Task: estimate the r2SCAN+rVV10 result for amorphous Al61Y39 oxide (remark: a learned potential made the glass).
Answer: density 4.034 g cm⁻³, E 121.858 GPa, average cation coordination number 5.229, average bond length d_avg 2.045 angstrom and formation energy per atom (E_form) -3.483 eV/atom

Q: What does r2SCAN+rVV10 give for a-Al–Si–O (18.6 at.% Al, 17.9 at.% Si and 63.6 at.% O) (remark: a learned potential made the glass)?
A: The density is 2.629 g cm⁻³, the E is 90.910 GPa, the average cation coordination number is 4.189, the average bond length d_avg is 1.716 angstrom and the formation energy per atom (E_form) is -3.044 eV/atom.

Q: What does r2SCAN+rVV10 give for a-GeSiS (atomic ratio Ge:Si:S = 10:5:85) (remark: a learned potential made the glass)?
A: The density is 2.17 g cm⁻³.

Task: estimate the r2SCAN+rVV10 result for a-Al–Si–Ti–O (22.6 at.% Al, 9.3 at.% Si, 5.2 at.% Ti and 62.9 at.% O) (remark: a learned potential made the glass).
Answer: density 3.04 g cm⁻³

Q: What does r2SCAN+rVV10 give for amorphous P13Sb8S79 (remark: a learned potential made the glass)?
A: The density is 2.39 g cm⁻³.

Task: estimate the r2SCAN+rVV10 result for a-Si–Al–B–Zn–O (16.4 at.% Si, 9.3 at.% Al, 8.6 at.% B, 3 at.% Zn and 62.7 at.% O) (remark: a learned potential made the glass).
Answer: density 2.518 g cm⁻³, E 65.560 GPa, average cation coordination number 3.840, average bond length d_avg 1.652 angstrom and formation energy per atom (E_form) -2.801 eV/atom

Task: estimate the DFT (r2SCAN) result for amorphous NiYSi alloy (atomic ratio Ni:Y:Si = 56:36:8) (remark: a learned potential made the glass).
Answer: density 6.40 g cm⁻³

Q: What does r2SCAN+rVV10 give for a-La–Al–Ti–Nb–O (22.4 at.% La, 8.3 at.% Al, 4.2 at.% Ti, 3 at.% Nb and 62 at.% O) (remark: a learned potential made the glass)?
A: The density is 5.43 g cm⁻³.

Q: What does r2SCAN+rVV10 give for a-B–Ge–Si–O (17.8 at.% B, 14.2 at.% Ge, 4.4 at.% Si and 63.7 at.% O) (remark: a learned potential made the glass)?
A: The density is 2.752 g cm⁻³, the E is 38.579 GPa, the average cation coordination number is 3.527, the average bond length d_avg is 1.574 angstrom and the formation energy per atom (E_form) is -2.222 eV/atom.

Q: What does r2SCAN+rVV10 give for a-Hf–Sr–O (25.4 at.% Hf, 11.9 at.% Sr and 62.7 at.% O) (remark: a learned potential made the glass)?
A: The density is 7.699 g cm⁻³, the E is 108.049 GPa, the average cation coordination number is 6.320, the average bond length d_avg is 2.262 angstrom and the formation energy per atom (E_form) is -3.630 eV/atom.

Q: What does r2SCAN+rVV10 give for amorphous Ge17As10Te73 (remark: a learned potential made the glass)?
A: The density is 5.39 g cm⁻³.

Task: estimate the r2SCAN+rVV10 result for a-Hf–Si–Al–Ti–O (18.3 at.% Hf, 8.1 at.% Si, 3.7 at.% Al, 3.7 at.% Ti and 66 at.% O) (remark: a learned potential made the glass).
Answer: density 6.40 g cm⁻³